Pt3TiNi2Al9 (space group R3) by EAM (force field) → highest zone-centre vibration of the computed cell 345.2 cm⁻¹